When ordered In₀.₇₅Ga₀.₂₅S (R3m, rhombohedral) is calculated with r²SCAN+rVV10, the volume per atom is 25.1 A^3/atom.